Q: What does r²SCAN+U give for Cu20O8(NO4)(AsO4)7 [No. 1]?
A: The formation enthalpy is -0.99 eV atom⁻¹.

Task: estimate the r²SCAN+rVV10 result for RbHCl2 [No. 140].
Answer: formation enthalpy -1.50 eV atom⁻¹